Computed values

hexagonal gallium(III) nitride (GaN) (P6_3mc, hexagonal), B substituting for Ga at a mixed (a+c) threading dislocation, Burgers vector 1/3⟨11-23⟩, line along [0001], glide plane (1-100), lowest core structure found, one defect per 10.4 Å of line | r²SCAN (remark: this method missed its lab check in Si; may not be converged with the cell's size) | Eb to the dislocation (q = 0, Eb > 0 attractive): 2.53 eV
4H-silicon carbide (P6_3mc, hexagonal), P on the Si site, on the 2a site with 4 C neighbours at a mean 1.88 Å, in the growth that favours it most, with chemical potentials relative to the elements of 0 eV for P and -0.59 eV for Si | r2SCAN with HSE06 band edges (remark: not checked against measurements) | E_form at the VBM (q = +1): -1.34 eV | defect formation enthalpy with the Fermi energy at midgap: 0.23 eV
monoclinic ZrO2 (P21/c), Cr on Zr's site, in its lowest form at each charge | DD-r2SCAN (remark: the supercell may bias an open shell's anisotropy; not checked against measurements) | biaxial strain coefficient of the formation energy ((001) plane, tensile strain positive) in charge state -1, Fermi energy at the valence-band maximum: 84 meV/% | ∂E_form/∂ε for [100] uniaxial loading with free lateral relaxation, tensile strain positive, charge -1, Fermi energy at the VBM: -31 meV/%
clean Co(0001), surface Co atom (bonded to 9 Co, and to Cl and Mo of the adsorbate; level with the adsorbate-free surface's top heavy atom; one of 4 alike) beside reacted MoCl5 (split into Cl4Mo (on Co) and Cl (on Co)), coverage 1.19 per nm² | RPBE ΔSCF on r2SCAN+rVV10 geometries (remark: its lab check passed, but had no case like this; other products may be lower; about the mean of a spin-split line) | Co 2p3/2 CLS relative to the substrate component: -0.33 eV
monoclinic hafnia (P2_1/c, monoclinic), Te on the O site, on the O site with 4 Hf neighbours at a mean 2.20 Å, net spin 1 μB at charge +3 and 0 μB at charge +2, in a metastable form at charge +2 | r²SCAN (remark: it has rearranged away from the named sites; one charge is never the lowest (negative U); the host also self-traps holes; such energies were too low in their lab check) | vertical emission energy for radiative hole capture at charge state +2: 0.58 eV | vertical optical ionization energy, hole to the valence band, initial charge state +3: 2.91 eV
the gas-phase reaction ZrCp(NMe2)3 + H2O → Zr(NMe2)3(OH) + CpH | ωB97M-V//PBE0-D3(BJ) (remark: not checked against measurements; the barrier from the reactants' complex may be much higher) | single-step enthalpy of the transition state relative to separated reactants at 298 K: 77.9 kJ/mol | Δ‡G (one step, 298 K, 1 bar, from separated reactants): 123 kJ/mol | Δ‡G (one step, 500 K, 1 bar, from separated reactants): 154 kJ/mol | Δ‡G (one step, 700 K, 1 bar, from separated reactants): 185 kJ/mol
bare anatase TiO2(101), Cl atom (bonded to Ti of the surface) of the adsorbed product of the step MoO2Cl2 → MoO2Cl* + Cl*, coverage 0.86 per nm² | r2SCAN+rVV10 (remark: the product may have lower forms) | adsorbate–substrate bond distance d(Cl–Ti): 2.25 Å | height along the surface normal, measured from the adsorbate-free slab's topmost heavy atom: 1.6 Å
cubic zirconium mononitride (ZrN) (Fm-3m, cubic), Ge replacing Zr at the metal-centered coherent twin boundary (cations on the twin plane), (111), | PBEsol on r2SCAN geometries (remark: not checked against measurements; the reference site may not be converged) | ΔE_seg (site adjacent to the fault plane, nearest position, negative = segregation favored): 0.227 eV | segregation energy at the lowest-energy site near the fault (negative = bound): -0.064 eV
In-Ga-Zn oxide (amorphous, 4:2:3 metal atomic ratio), O atom (bonded to 2 In and 2 Zn; 2.79 Å from the defect) at an O vacancy holding one H (charge +1; as H on metal; the missing O was bonded to 1 In, 1 Ga and 2 Zn; nearest metals Zn at 1.8 Å, Zn at 2.1 Å, In at 2.5 Å, Ga at 2.9 Å and Zn at 3.4 Å) | HSE06 on r2SCAN geometries (remark: such values missed their lab check; a learned potential made the glass) | ¹⁷O NMR quadrupolar coupling parameter C_Q: 3.22 MHz
gaseous CHCCHCCF2, 10 Pa in 100 Pa of N2 | unimolecular rate theory on CCSD(T)//PBE0-D3(BJ) (remark: the same calculation in ωB97M-V missed its lab check on main-group rates; faster routes may be missing) | lg(k_upper / s⁻¹) at 100 °C, one-step unimolecular decomposition, sum over channels: -31.9 | lg(k_upper / s⁻¹) at 200 °C, one-step unimolecular decomposition, sum over channels: -21.6 | lg(k_upper / s⁻¹) at 300 °C, one-step unimolecular decomposition, sum over channels: -14.8 | lg(k_upper / s⁻¹) at 400 °C, one-step unimolecular decomposition, sum over channels: -10.1 | temperature for an upper-limit total one-step unimolecular decomposition rate of 0.01 s⁻¹: 685 °C
isolated neutral Sc–Te atom pair, lowest electronic state found, classical scattering by the repulsive part of the potential, by centre-of-mass energy | scalar-relativistic Hartree-Fock (remark: not checked against measurements) | momentum transfer cross-section σmt at a collision energy of 100 eV: 5.00 Å² | momentum transfer cross-section σmt at a collision energy of 300 eV: 2.95 Å² | momentum transfer cross-section σmt at a collision energy of 1000 eV: 1.47 Å² | momentum transfer cross-section σmt at a collision energy of 3000 eV: 0.739 Å²
the reaction Ru(Me-amd)* → Ru(CH3NC(CH3)NCH2)* + H* on Ru(10-15), Me-amd: N,N'-dimethylacetamidinate | harmonic transition-state theory on r2SCAN+rVV10//rev-vdW-DF2 (remark: the same calculation in rev-vdW-DF2 missed its lab check on barriers) | log10(k1/s⁻¹), forward step, T = 200 °C: 7.6 | log10(k1/s⁻¹), forward step, T = 300 °C: 8.5 | log10(k1/s⁻¹), forward step, T = 400 °C: 9.2 | log10(k_rev/s⁻¹) at 300 °C, per site at unit coverages: 4.6
beta-Si3N4 (P63/m), Mn on Si's site | HSE06 (remark: this method missed its lab check) | q_max (stable charge states): 1 e | lowest stable charge state q: -2 e
bare Cu(111), C atom (in CH3O; bonded to 3 H and O) of reacted Ge(OMe)4 (split into C3H9GeO3 (on Cu) and CH3O (on Cu)), coverage 1.14 per nm² | RPBE ΔSCF on r2SCAN+rVV10 geometries (remark: its lab check passed, but had no case like this; other products may be lower) | C 1s core-level binding energy (CLBE, Fermi-level reference, aligned to one measured peak): 285.81 eV
α-cristobalite SiO2(101) with 4.9 single silanols per nm², etch step (*O)3Si(NH2) + HF(g) → (*O)2SiF(NH2) + *OH (HF breaking the Si-O back bond), 1.63 nm² cell | r2SCAN+rVV10 | equilibrium length of the product's new Si-F bond: 1.60 Å | equilibrium length of the product's new O-H bond: 0.96 Å
cubic tantalum monocarbide (TaC) (Fm-3m, cubic), B bound to the Ta vacancy, B next to 3 C | PBEsol on rescaled r2SCAN geometries (remark: not checked against measurements) | Eb of interstitial B to the vacancy (no ZPE, Eb > 0 for attraction): 3.39 eV | vacancy trap binding energy for the boron interstitial (attraction positive, r2SCAN ZPVE included): 3.40 eV